First-principles data

We ran r²SCAN on iridium vanadium oxide (IrV2O6) (Cmmm) and found that its average volume per atom is 10.1 Å³ per atom.